At the DFT (PBE) level, BaSrGa8 (C2/m) shows a lattice constant a of 11.75 Å, a lattice constant b of 4.638 Å, a c-axis lattice parameter of 9.030 Å, a ρ_calc of 5.719 g/cm3, a ⟨d_NN⟩ of 2.800 Å and a conventional-cell β of 112.5 deg. At the DFT (PBE) level, rock-salt ZrC shows a N(E) within ~0.4 eV of E_F of 0.157 states/eV per atom.